According to r²SCAN, Ta6AuIn [Pm-3] has an enthalpy of formation of 0.02 eV per atom.
According to r²SCAN, K2AgNbO4 [Pmm2] has an enthalpy of formation of -2.06 eV per atom.